DFT results

[r2SCAN+rVV10] adsorbate-free W(110), B atom (in BH3; bonded to 3 H, and to 3 W of the surface) of reacted B2H6 (split into BH3 (on W), BH2 (on W) and H (on W)), coverage 0.88 × 10¹⁴ cm⁻² (remark: other products may be lower): shortest bond length B-H = 1.20 Å, longest bond length B-H = 1.43 Å, shortest bond length B-W (to the surface) = 2.26 Å, longest bond length B-W (to the surface) = 2.63 Å, height above the adsorbate-free surface's top heavy atom = 1.7 Å
[DFT (r2SCAN)] Lu/Nb co-doped tetragonal ZrO2 (P42/nmc) with 3.12% Lu and 3.12% Nb on the cation sites, no applied stress, one SQS realization with cell contents Zr30LuNbO64 (remark: the same calculation in r2SCAN+rVV10 missed its lab check): mean static permittivity (at fixed strain) = 56.1, lowest principal static permittivity (at fixed strain) = 18.5, middle principal static permittivity (at fixed strain) = 72.5, highest principal static permittivity (at fixed strain) = 77.2
[PBE0-D3(BJ)] gas-phase reaction MgPh2 → MgPh + Ph: Mg-C distance to the leaving ligand in the reactant = 2.079 Å, total Wiberg-Mayer bond order to the leaving ligand = 0.45, relaxed force constant of the bond that breaks = 170 N/m, Bader charge on the leaving ligand in the reactant = -0.79 e, electronic dissociation energy to unrelaxed fragments = 311 kJ/mol
[scalar-relativistic r2SCAN] pair of neutral P and Hg atoms in vacuum, lab energies for Hg on stationary P, classical scattering off the repulsive wall of the lowest electronic state found (remark: not checked against measurements): nuclear stopping cross section (at 748 eV) = 720 eV Å², nuclear stopping cross section (at 2243 eV) = 1360 eV Å², nuclear stopping cross section (at 7476 eV) = 2420 eV Å², nuclear stopping cross section (at 22429 eV) = 3670 eV Å²
[HSE06 on r2SCAN geometries] a-InGaZnO (In:Ga:Zn = 1:1:2), O atom (bonded to 3 In and 1 Zn at 1.88 to 2.48 Å), defect-free quenched configuration #2 (remark: such values missed their lab check; a learned potential made the glass): quadrupole coupling C_Q of ¹⁷O = 4.08 MHz
[r2SCAN on HSE06 geometries] monoclinic ZrO2 (space group P2_1/c, no. 14), La_Zr center, charge +2, spin 3/2, about C1 symmetry, nucleus: O with 1 O at 2.10 Å and 4 Zr at 2.22 to 2.45 Å, 7.07 Å from the atom with the most spin (remark: a lower, rearranged state exists; in a test radical the isotropic part was over 25% off the all-electron value): isotropic ¹⁷O hyperfine coupling a = -30.4 MHz, axial ¹⁷O hyperfine coupling b (A∥ = a + 2b) = -23.1 MHz
[DFT (r2SCAN)] diffusion of the interstitial H along the Σ3 (111)[1-10] symmetric tilt grain boundary in CsCl-type NiAl (remark: not checked against measurements): segregation energy from the same defect in bulk NiAl (negative if bound) = -0.66 eV
[DFT (r2SCAN)] theta-Al2O3, vacancy-assisted diffusion of substitutional Mg on Al sites, path: the lowest for long-range travel along one line, charge -4 (remark: a rival form or path lies close; the pair may not be bound; not checked against measurements): migration volume (positive if pressure raises the barrier) = 9.0 Å³, slope of the migration barrier with tensile biaxial strain in the (001) plane = -294 meV/%, slope of the migration barrier with tensile strain under uniaxial stress along [100] = -11 meV/%
[r2SCAN-D4/SMD//B3LYP-D4 with no outer waters] aqueous conversion of [Ni(NH3)4(H2O)2]²⁺ (octahedral, triplet) to [Ni(NH3)4(H2O)]²⁺ (square pyramidal, triplet), stoichiometry completed with H₂O(l) (remark: not checked against measurements): standard Gibbs energy change at 25 °C = 17.2 kJ/mol
[r2SCAN ΔSCF on r2SCAN+rVV10 geometries] bare, unpassivated (100) MgO, Si atom (in H9NSi3; bonded to 3 H and N) of reacted trisilylamine (rearranged), coverage 0.71 × 10¹⁴ cm⁻² (remark: not checked against measurements; other products may be lower): core-level Si 2p3/2 binding-energy shift (relative to Si bonded to 3 H and N in gaseous SiH3(NSi2H6)) = -2.07 eV, initial-state part of the Si 2p3/2 shift (relative to Si bonded to 3 H and N in gaseous SiH3(NSi2H6)) = -1.05 eV, final-state (screening) part of the Si 2p3/2 shift (relative to Si bonded to 3 H and N in gaseous SiH3(NSi2H6)) = -1.02 eV
[PBE0-D3(BJ)/SMD//B3LYP-D4 with 12 explicit outer waters] the aqueous half-reaction [CrO2(OH)2] + 2 H2O + 3 H⁺ + 3 e⁻ ⇌ [Cr(OH)3(H2O)3] (remark: the method's mean absolute error on like measurements is 0.19 V; a species often fell apart among outer waters): standard reduction potential vs SHE = 1.40 V
[r2SCAN-D4//ωB97X-D3(BJ)] gaseous NiCl2(OMe2)⁺, doublet, cation of: dichloro(dimethyl ether)nickel (remark: a ground state's spin is unsure): electronic energy of the quartet relative to the doublet = -0.58 eV
[DFT-PBEsol] nonpolar layered hexagonal GaN with its layers held flat and zinc substituting for 8.33% of the cations and oxygen for 8.33% of the anions, no applied stress, one SQS realization with cell contents Ga44Zn4N44O4 (remark: not checked against measurements): lattice constant a = 3.313 Å, lattice constant c = 4.722 Å
[r2SCAN on HSE06 geometries] InGaZnO4 (space group P2/m), W on In's site next to a vacancy of In, Ga and Zn ordered in rows, charge +1, spin 1/2, on the In site with 6 O at a mean 2.19 Å and the In site with 6 O at a mean 2.19 Å, about C1 symmetry: net spin on all the Ga atoms = 0.00 electrons, net spin on all the In atoms = -0.01 electrons, net spin on all the O atoms = 0.99 electrons, net spin on all the W atoms = 0.00 electrons, net spin on all the Zn atoms = 0.03 electrons
[rev-vdW-DF2//r2SCAN+rVV10] F-substituted GaN(0001) (5.7 OH replaced per nm², top Ga initially 75% OH-capped and 25% H2O-capped), removal of one surface atom as GaF3(g), 1.05 nm² surface cell (remark: not checked against measurements; an upper bound; the polar slab has an unscreened field; the starting surface has a lower form): removal energy (at the easiest site found, with any ligands taken from the surface) = 6.34 eV
[r2SCAN ΔSCF on r2SCAN+rVV10 geometries] adsorbate-free Ir(111), surface Ir atom (bonded to 9 Ir, and to Br of the adsorbate; 0.1 Å above the adsorbate-free surface's top heavy atom; one of 5 alike) beside reacted SiBr4 (split into Br2Si (on Ir) and 2 × Br (on Ir)), coverage 0.98 × 10¹⁴ cm⁻² (remark: its lab check passed, but had no case like this; other products may be lower): core-level Ir 4f7/2 binding energy (from the Fermi level, calibrated to one measured line) = 60.48 eV, core-level Ir 4f7/2 binding-energy shift (relative to the substrate's own line) = -0.33 eV, initial-state part of the Ir 4f7/2 shift (relative to the substrate's own line) = -0.34 eV, final-state (screening) part of the Ir 4f7/2 shift (relative to the substrate's own line) = 0.01 eV
[PBE0-D3(BJ)/SMD//B3LYP-D4] HF attack on a Ge(GeH3)2(OH)-SiH3 cluster representing SiGe with Ge–Si bond rupture in aqueous medium, direct reaction in 1 M etchant without forming an adduct, 3 extra explicit solvent waters (remark: this method missed its lab check; the change with temperature is unreliable; ωB97M-V's barriers for Ge and SiGe are far above those from measured etch rates): log10 of the Eyring rate per bond in s⁻¹ (80 °C, 1 mol/L of etchant) = -11.0
[rev-vdW-DF2//r2SCAN+rVV10] clean copper (111) surface, reaction [C5H7O2]* + Ta(NMe2)5 → NMe2* + [C5H7O2]Ta(NMe2)4* (Ta(NMe2)5 = pentakis(dimethylamido)tantalum) at a full inhibitor layer of acetylacetone (enol) (bound by Hacac → C5H7O2* + ½ H2; 2.7 per nm²), 1.48 nm² supercell (remark: not checked against measurements; from a constrained structure, not a true saddle): transition-state energy (relative to the separated reactants) = 1.04 eV, activation barrier (from the adsorbed state) = 1.61 eV
[r2SCAN+rVV10] Sc/Nb co-doped tetragonal HfO2 (P42/nmc) with 3.12% Sc and 3.12% Nb on the cation sites, no applied stress, one SQS realization with cell contents Hf30ScNbO64 (remark: this method missed its lab check): energy relative to the polar Pca21 phase = 74.8 meV per formula unit
[optB88-vdW//rev-vdW-DF2] CHNH dissociation into CH and NH on the Al-terminated (110) surface of γ-TiAl (remark: the same calculation in rev-vdW-DF2 missed its lab check): activation barrier from the adsorbed reactant = 0.34 eV
[harmonic transition-state theory on rev-vdW-DF2] cyclo[CH(CH2CH3)CH2CH2CH2CH2]* → cyclo[C(CH2CH3)CH2CH2CH2CH2]* + H* on Ru(10-15) (remark: this method missed its lab check on barriers): log10 of the forward rate constant in s⁻¹ (200 °C) = 9.4, log10 of the forward rate constant in s⁻¹ (300 °C) = 10.0, log10 of the forward rate constant in s⁻¹ (400 °C) = 10.3, log10 of the backward rate constant in s⁻¹ (300 °C, per site at unit coverages) = 5.9, log10 of the reaction probability per collision from the gas (300 °C) = 0.0
[scalar-relativistic LDA] pair of neutral Cu and W atoms in vacuum, lowest-energy state found, with respect to the isolated atoms (remark: not checked against measurements): interaction energy (0.8 Å apart) = 411.4 eV, interaction energy (0.9 Å apart) = 240.5 eV
[HSE06 on r2SCAN+rVV10 geometries] antipolar o-Hf0.5Zr0.5O2 (Pbca) containing 6.25% Y and 3.12% Ti on a cation basis plus compensating V_O on 1.56% of the O sublattice, no applied stress, one SQS realization with cell contents Zr15Hf14Y2TiO63 (remark: not checked against measurements): calculated band gap (counting any defect levels) = 4.87 eV
[HISS + transition-state theory with r2SCAN prefactors] O vacancy in amorphous In–Ga–O with a cation ratio In:Ga of 1:5, structure 5, 180 atoms per cell (remark: a learned potential made the glass; not checked against measurements): activation energy of the defect's diffusivity (charge +2, 100 to 400 °C) = 1.68 eV, log10 of the diffusivity's Arrhenius prefactor in cm²/s (charge +2, 100 to 400 °C) = -0.7